First-principles data

[LDA] La6Tl4AlGa (C2/m) (remark: doubtful: it includes the strain energy of another functional's geometry): mixing enthalpy with respect to P-3m1 La3Tl2Ga and P-3m1 La3Tl2Al = -0.586 meV atom⁻¹
[rVV10] In2Sb2Te3SSe2 (Pm): Γ-point frequency of the computational cell's topmost phonon branch = 252.3 cm-1
[r2SCAN] ZrTiPt (I4mm): formation energy per atom = -0.75 eV per atom
[r2SCAN] PtPd2Cd (P4/mmm) (remark: without LO-TO splitting): maximum zone-center phonon frequency (no LO-TO splitting) = 198 cm-1
[PET-OMat-S (machine-learned potential)] Al2Se2Te (I41md): C44 = 17.75 GPa, ν_VRH = 0.212, vL (polycrystal) = 3.340 km/s, S-wave velocity of the polycrystalline material = 2.019 km/s, elastic Debye temperature θD = 214.4 K
[PET-MAD-S 1.6 (machine-learned potential)] Ga3Al3B2As8 (R3m): volume per atom = 20.5 Å3/atom
[MS1] rhombohedral LaAlO3 (R-3c), -1.6% uniaxial strain along [0001]: elastic strain energy = 3.519 meV atom⁻¹, uniaxial stress σ (positive in tension) = -6.178 GPa
[PET-OMAD-S (machine-learned potential)] PbSi4C3Ge2 (Cm): G_VRH = 66.52 GPa, VRH-averaged elastic modulus E = 168.6 GPa, ν_VRH = 0.268, vL (polycrystal) = 6.192 km/s, S-wave velocity of the polycrystalline material = 3.487 km/s, elastic Debye temperature θD = 466.2 K
[r2SCAN] Ge2N2O (Cmc21), -1% strain applied along the [010] axis: elastic strain energy = 0.637 meV atom⁻¹, uniaxial stress σ (positive in tension) = -1.478 GPa
[PBEsol] RbNaTe (P4/nmm): volume per atom = 36.3 Å3/atom
[LDA] Cu2As (Immm): electronic DOS in a window of about ±0.2 eV centered on the Fermi energy = 0.272 states/eV per atom, Fermi velocity averaged over the Fermi surface = 8.229 10⁵ m/s
[r2SCAN] molybdenum diarsenide (C2/m), +1.5% strain applied along the [001] axis: electronic DOS in a window of about ±0.2 eV centered on the Fermi energy = 0.297 states/eV per atom, elastic strain energy = 2.377 meV atom⁻¹, uniaxial stress σ (positive in tension) = 3.214 GPa
[HSE06] Y3AsTe2 (P-3m1), biaxial ε∥ = +1.5%, (0001) plane: electronic DOS in a window of about ±0.2 eV centered on the Fermi energy = 0.396 states/eV per atom, elastic strain energy = 3.914 meV atom⁻¹, mean in-plane normal stress in the tension-positive convention = 1.491 GPa
[LDA] Sn2TaSe4Te2 (C2/m), biaxial ε∥ = -0.5%, (001) plane: volume per atom = 25.4 Å3/atom
[rigid-ion Morse (force field)] zinc metatitanate (P-1), biaxial ε∥ = +1%, (001) plane: volume per atom = 14.2 Å3/atom
[PET-OMAD-S (machine-learned potential)] CdMg4SSe4 (I-4m2): G_VRH = 13.44 GPa, VRH-averaged elastic modulus E = 36.89 GPa, C11 = 71.28 GPa, C12 = 31.33 GPa, C13 = 42.75 GPa, C33 = 58.42 GPa
[r2SCAN+D3(BJ)] BaSrIn4O8 (Pm): one-third of the trace of the high-frequency dielectric tensor = 3.861, directionally averaged long-wavelength refractive index = 1.965
[SevenNet-l3i5 (machine-learned potential)] V3Cu (Cmmm): lowest Γ-point phonon frequency excluding acoustic modes (imaginary reported as negative) = 79.48 cm-1
[r2SCAN] SrAu5 (F-43m): a-axis lattice constant = 7.896 Å, calculated density = 14.47 g/cm^3, mean NN distance = 2.944 Å
[PBEsol+SOC] B2 ScAl: electronic DOS in a window of about ±0.4 eV centered on the Fermi energy = 0.528 states/eV per atom
[r2SCAN] Ag2GeS3 (Cc), biaxial ε∥ = +1%, (010) plane: lowest Γ-point phonon frequency excluding acoustic modes (imaginary reported as negative) = 21.73 cm-1
[r2SCANh] CaGa2S3Se (P1): computed lowest direct bandgap = 4.049 eV
[r2SCAN] WNb (R3): 300 K lattice-scattering resistivity in the basal plane = 73.72 uOhm cm, phonon-limited electrical resistivity ρc at room temperature = 72.30 uOhm cm, dimensionless electron–phonon coupling λel-ph = 0.701, electron mean free path λ (300 K) = 2.524 nm
[r2SCAN] CuPt4 (Fmmm): electronic DOS in a window of about ±0.4 eV centered on the Fermi energy = 1.228 states/eV per atom, Γ-point frequency of the computational cell's topmost phonon branch = 226.4 cm-1
[r2SCAN] Mg2Y6Ga3Si (I4mm), -1.6% biaxial strain in the (001) plane (remark: without LO-TO splitting): maximum zone-center phonon frequency (no LO-TO splitting) = 244 cm-1
[PBEsol] Y2HfAs3 (P-3m1): lowest Γ-point phonon frequency excluding acoustic modes (imaginary reported as negative) = 89.22 cm-1, 300 K lattice-scattering resistivity in the basal plane = 21.49 uOhm cm, phonon-limited electrical resistivity ρc at room temperature = 34.44 uOhm cm, dimensionless electron–phonon coupling λel-ph = 0.260, electron mean free path λ (300 K) = 9.595 nm
[optB88-vdW] RbBa2TaO5 (Immm): computed band gap = 3.26 eV
[AM05] cubic zirconium(IV) nitride, biaxially strained by +1% in the (110) plane, cell otherwise fixed: elastic strain energy = 3.503 meV atom⁻¹, mean in-plane normal stress in the tension-positive convention = 5.328 GPa
[PBEsol] Cd2ZnSeTe2 (Imm2): lowest Γ-point phonon frequency excluding acoustic modes (imaginary reported as negative) = 33.36 cm-1, average lattice thermal conductivity at room temperature = 3.677 W m⁻¹ K⁻¹, orientation-averaged phonon thermal conductivity at room temperature for isotopically pure material = 3.733 W m⁻¹ K⁻¹
[PBEsol+D4] Na2ZnSiSe4 (I-42m): compression modulus = 35 GPa
[PBEsol] lithium orthoniobate (C2/m): formation energy per atom = -2.47 eV per atom
[SevenNet-l3i5 (machine-learned potential)] Ba2HfSe4 (I4/mmm): G_VRH = 18.51 GPa, VRH-averaged elastic modulus E = 49.25 GPa, C11 = 90.54 GPa, C12 = 22.18 GPa, C13 = 28.33 GPa, C33 = 97.57 GPa